formula & space group & system & theory & remark & result & expt. \\
\hline
BiInCs2I6 & #148 & (10-10)-oriented surface, 7.7 Å film & r2SCAN+D3(BJ) & - & electron affinity (EA) 3.9 eV & - \\
Sc2Ti2Ge2N & I4/mmm & (100) surface, 6.0 Å film & DFT (r2SCAN) & - & WF 3.7 eV & - \\
Bi2In2Te5 & #164 & point defect Zn_In, 1 in 8 & DFT-LDA & doubtful & density of states N(E) averaged over approximately E_F ± 0.4 eV 0.334 states/eV per atom & - \\
zinc-blende CdS & F-43m & Ge substituting for Cd, 1 in 16 & revPBE0 & - & calculated largest spacing between adjacent energy levels near the Fermi level 2.151 eV; calculated E_LUMO − E_HOMO 2.151 eV & undoped CdS (sphalerite, F-43m): band gap 2.4 eV \\
AgCu3Pd6Sb2 & #8 & - & PET-OMAD-S (machine-learned potential) & - & polycrystalline shear wave velocity 2.069 km s⁻¹; Θ_D (elastic) 281.6 K & - \\
skutterudite Fe4EuP12 & - & point defect Co_Fe, 1 in 8 & MACE-MPA-0 (machine-learned potential) & - & ΔE_sub -0.1 eV & - \\
CuSiF6 & P-1 & - & DFT (r2SCAN) & - & total magnetic moment per atom 0.1 μB per atom & - \\
Sn3Ge4C & #156 & point defect V_Ge⁰ (site 3 of 4), 32-atom cell & hybrid DFT (HSE06) & - & density of states N(E) averaged over approximately E_F ± 0.4 eV 0.206 states/eV per atom & - \\
Sn4TaS7Se3 & #156 & point defect V_Se⁰ (site 2 of 3), 45-atom cell & rVV10 & - & density of states N(E) averaged over approximately E_F ± 0.4 eV 0.230 states/eV per atom & - \\
Sn4CdTe5 & #79 & - & DFT-LDA & - & density of states N(E) averaged over approximately E_F ± 0.2 eV 0.136 states/eV per atom & - \\
Nb5Ta3C4N4 & #8 & point defect P_N (site 4 of 4), 1 in 12 & hybrid DFT (HSE06) & - & ΔE_sub 2.7 eV & - \\
Al2NbTi & #123 & point defect Hf_Nb, 1 in 8 & r2SCAN+SOC & - & density of states N(E) averaged over approximately E_F ± 0.4 eV 0.583 states/eV per atom & - \\
ordered Ga0.6Al0.4As & #8 & point defect Si_As (site 1 of 5), 1 in 15 & DFT (PBEsol) & - & calculated largest spacing between adjacent energy levels near the Fermi level 0.546 eV; calculated E_LUMO − E_HOMO 0.000 eV & Ga0.6Al0.4As (alloy, F-43m): band gap 1.92 eV (film, 296 K, band-edge photoluminescence peak energy, composition by AES) \\
GaAgRbF6 & #5 & - & SevenNet-0 (machine-learned potential) & doubtful; without LO-TO splitting & highest-frequency Γ mode without LO–TO splitting 445 cm⁻¹ & - \\
Ti2CSb & #166 & point defect N_C, 1 in 7 & hybrid DFT (HSE06) & - & density of states N(E) averaged over approximately E_F ± 0.4 eV 0.636 states/eV per atom & - \\
ordered Sr0.5Ca1.5Ge & #26 & - & hybrid DFT (HSE06) & - & mean atomic volume 30 Å3/atom & - \\
Nb2MgS4 & #58 & (100)-oriented surface, 8.6 Å film & DFT (r2SCAN) & - & WF 4.4 eV & - \\
post-perovskite magnesium metasilicate & - & point defect Cr_Si, 25% Cr & r2SCAN-L & - & total spin moment per cell 2 Bohr magnetons; max. atomic spin moment m_s 1.953 Bohr magnetons & - \\
Sc5Y2N7 & #71 & point defect Zr_Y, 1 in 4 & DFT (r2SCAN) & - & lattice parameter a 3.246 Å; lattice constant b 4.604 Å; c 22.73 Å; ⟨d⟩ from the doped site to its 6 NNs 2.253 Å; relative change in mean atomic volume -1.778 % & - \\
TiKS2 & #160 & (11-20)-oriented surface, 3.5 Å film & hybrid DFT (HSE06) & doubtful: it includes the strain energy of another functional's geometry & surface energy 0.2 J/m² & - \\
lanthanum scandate & #11 & - & DFT (r2SCAN) & - & electron effective mass m* 0.77 m_0 & - \\
lead sesquioxide & #62 & - & HISS & - & calculated band gap 1.4 eV & - \\
1T-niobium disulfide & - & - & HSE06+D3(BJ) & - & mean atomic volume 18 Å3/atom & - \\
PtNi3Nb4Si8 & #121 & - & SOGGA & - & mean atomic volume 14 Å3/atom & - \\
lithium niobite & #160 & (11-20)-oriented surface, 5.8 Å film & HISS+SOC & - & valence band maximum below the vacuum level 3.3 eV & - \\
Ir2SrSi2 & - & (100) film, about 8 Å thick (on the ordered crystal's own axes) & hybrid DFT (HSE06) & - & calculated band gap 0.0 eV & - \\
RhTiSi & #62 & (100)-oriented surface, 6.2 Å film & DFT (PBEsol) & - & WF 3.1 eV & - \\
MnInI3 & #12 & - & HSE12 & not the ground state & total magnetic moment per atom 1.0 μB per atom & - \\
SnPd5 & #67 & - & r2SCAN+SOC & - & density of states N(E) averaged over approximately E_F ± 0.4 eV 0.727 states/eV per atom & - \\
LaInAl & Pnma & neutral In vacancy, 24-atom cell & r2SCAN+D3(BJ)+SOC & - & density of states N(E) averaged over approximately E_F ± 0.4 eV 0.663 states/eV per atom & - \\
Re7U4Si6 & #229 & - & r2SCAN+D3(BJ) & - & density of states N(E) averaged over approximately E_F ± 0.4 eV 0.773 states/eV per atom & - \\
MnPbLi2Cl6 & #148 & - & hybrid DFT (HSE06) & - & calculated band gap 4.3 eV & - \\